Computed values

NEt3 adsorbed on amorphous HfO2 with 6.7 OH per nm², undissociated, 0.84 molecules/nm² / ωB97M-V//r2SCAN+rVV10 (remark: not checked against measurements; one small patch, and a learned potential made the glass) / adsorption energy (negative if bound): -1.24 eV
BH3 adsorbed on fluorinated α-Al2O3(0001), with 15.3 bridging F per nm², coverage 0.73 per nm², intact / HSE06-D3//r2SCAN+rVV10 (remark: not checked against measurements; counts from the monomer, though the vapour can be largely dimers) / adsorption energy (negative if bound): -0.21 eV
SnMe(NMe2)3 adsorbed on α-cristobalite SiO2(101) with 4.9 single silanols per nm², coverage 0.61 per nm², intact / RPBE-D3//r2SCAN+rVV10 (remark: the same calculation in r2SCAN+rVV10 missed its lab check) / adsorption energy (negative if bound): -1.30 eV
SiH4 adsorbed on bare θ-TaN(0001), ending in Ta, coverage 1.12 per nm², intact / RPA@PBEsol//r2SCAN+rVV10 (remark: not checked against measurements; the surface is metastable, as it has a lower form; at best metastable, as a reacted form is lower in r2SCAN+rVV10) / adsorption energy (negative if bound): -2.79 eV
SiMe3(OMe) adsorbed on amorphous Si3N4 with 4.3 NH2 and 4.3 NH per nm², undissociated, 0.86 molecules/nm² / RPA@PBEsol//r2SCAN+rVV10 (remark: not checked against measurements; one small patch, and a learned potential made the glass; the surface is metastable, as it has a lower form) / adsorption energy (negative if bound): -0.48 eV
3-hexyne adsorbed on TiN(111), with a full layer of O in the places of the next N, and H on one O in three, undissociated, 0.62 molecules/nm² / r2SCAN+rVV10 (remark: not checked against measurements; an idealized termination) / adsorption energy (negative if bound): -0.85 eV
CH₃ on CO-precovered Rh(111) (6.0 CO/nm²), lateral cell area: 1.01 nm² / RPBE//rev-vdW-DF2 (remark: the same calculation in rev-vdW-DF2 missed its lab check on clean surfaces) / adsorption energy E_ads (negative = bound): -1.38 eV / adsorption energy relative to that on the clean surface (positive = destabilized): 0.03 eV
MoO₂Cl₂ adsorption on Si(100)-2×1 with a single F on each atom of every dimer, undissociated, 0.85 molecules/nm² / rev-vdW-DF2//r2SCAN+rVV10 (remark: not checked against measurements; a bond of the surface opens) / adsorption energy (negative if bound): -0.63 eV
NH₃/NiSi(111) with mixed Ni/Si termination / r2SCAN+rVV10//rev-vdW-DF2 (remark: the same calculation in rev-vdW-DF2 missed its lab check) / adsorption energy E_ads (negative = bound): -1.38 eV
Mo(PhEt)2 adsorbed on Mo(110) precovered with 9.1 O per nm², 1.75 nm² cell, PhEt: ethylbenzene / r2SCAN+rVV10//rev-vdW-DF2 (remark: the same calculation in rev-vdW-DF2 missed its lab check on clean surfaces; includes a transfer of charge that depends on the cell, and is probably overstated) / adsorption energy E_ads (negative = bound): -2.05 eV
CH3I adsorbed on Cu(111) / rev-vdW-DF2 (remark: this method missed its lab check) / adsorption energy E_ads (negative = bound): -0.58 eV / energy of formation from CH₄(g), HI(g) and H₂(g): 0.08 eV
SiI₄ on the Ru/Si-terminated CsCl-type RuSi(110) surface / r2SCAN+rVV10//rev-vdW-DF2 (remark: the same calculation in rev-vdW-DF2 missed its lab check; a pose with a barely broken bond is lower; some starts fell apart, so it may be short-lived) / adsorption energy E_ads (negative = bound): -1.40 eV / energy of formation from HI(g), SiH₄(g) and H₂(g): -4.15 eV
Al(C2H5)Br2 adsorbed on Al/Sc-terminated Al3Sc(111) / rev-vdW-DF2 (remark: this method missed its lab check; some starts fell apart, so it may be short-lived) / adsorption energy E_ads (negative = bound): -2.05 eV / formation energy relative to Al(s), HBr(g), CH₄(g) and H₂(g): -2.79 eV
AlCl₃ adsorption on Ge(100)-2×1 with a single H on each atom of every dimer, undissociated, 0.78 molecules/nm² / rev-vdW-DF2//r2SCAN+rVV10 (remark: not checked against measurements; counts from the monomer, though the vapour can be largely dimers) / adsorption energy (negative if bound): -0.79 eV
BCl₃ on an otherwise clean Ni(111) surface, undissociated, 1.20 molecules/nm² / r2SCAN+rVV10 (remark: this method missed its lab check; at best metastable, as a reacted form is lower in r2SCAN+rVV10) / adsorption energy (negative if bound): -1.49 eV
SiCl3CH2CHCH2 adsorbed on Si-terminated NiSi2(111) / RPBE//rev-vdW-DF2 (remark: the same calculation in rev-vdW-DF2 missed its lab check) / adsorption energy E_ads (negative = bound): 0.02 eV / formation energy w.r.t. CH₄(g) + SiH₄(g) + HCl(g) + H₂(g): 1.15 eV
Si3H8 adsorbed on Si-terminated tetragonal MoSi2(112) / rev-vdW-DF2 (remark: this method missed its lab check) / adsorption energy E_ads (negative = bound): -0.55 eV / formation energy w.r.t. SiH₄(g) + H₂(g): -0.39 eV
TiF4 adsorbed on Si-terminated C54-TiSi2(111) precovered with 17.6 Ti per nm², 1.36 nm² cell / RPBE//rev-vdW-DF2 (remark: the same calculation in rev-vdW-DF2 missed its lab check on clean surfaces; the program warned about an electronic state) / adsorption energy E_ads (negative = bound): -3.26 eV
SiMe3Cl adsorbed on bare bixbyite In2O3(111), undissociated, 0.56 molecules/nm² / r2SCAN+rVV10 (remark: not checked against measurements; at best metastable, as a reacted form is lower in r2SCAN+rVV10) / adsorption energy (negative if bound): -1.00 eV
aniline adsorbed on bare MgO(100), undissociated, 0.71 molecules/nm² / RPBE-D3//r2SCAN+rVV10 / adsorption energy (negative if bound): -1.02 eV
trisilylamine adsorbed on bare rutile SnO2(110), undissociated, 0.78 molecules/nm² / r2SCAN+rVV10 (remark: not checked against measurements; depends on the slab's thickness; at best metastable, as a reacted form is lower in r2SCAN+rVV10) / adsorption energy (negative if bound): -1.77 eV
H2 adsorbed on Ru(0001) precovered with 7.9 H per nm², 1.02 nm² cell / rev-vdW-DF2 (remark: this method missed its lab check on clean surfaces) / adsorption energy E_ads (negative = bound): -0.53 eV
CH3F adsorbed on Si0.5Ge0.5(100)-(2×1), with one H on each dimer atom, coverage 0.82 per nm², intact / r2SCAN+rVV10 (remark: not checked against measurements; one random arrangement of the alloy) / adsorption energy (negative if bound): -0.25 eV
CO adsorbed on 4H-SiC(0001), with one H on each top Si atom, coverage 1.02 per nm², intact / ωB97M-V//r2SCAN+rVV10 (remark: not checked against measurements) / adsorption energy (negative if bound): -0.09 eV